[hybrid DFT (HSE06)] SrIrPd (space group Imma): frequency of the lowest Γ-point optical mode (negative values denote imaginary frequencies) = 90.54 cm⁻¹
[DFT-PBEsol] LaZnSi2 (space group P21/m), +1.5% uniaxial strain along [100]: density of electronic states g(E) within roughly 0.2 eV on either side of the Fermi level = 0.362 states/eV per atom, E_strain = 1.180 meV per atom, σ_uniaxial (tensile > 0) = 1.154 GPa
[SevenNet-l3i5 (machine-learned potential)] Sc2V3Fe (space group P63/mmc), on the lattice of Sc2Mn3Fe: compression modulus = 172 GPa
[HISS] ZnAt2 (space group I-42d): C13 = 7.89 GPa, C33 = 16.94 GPa, C44 = 9.72 GPa, Hill-averaged Poisson ratio = 0.200, longitudinal wave velocity of the polycrystalline aggregate = 1.504 km/s, transverse acoustic velocity vT in polycrystalline form = 0.921 km/s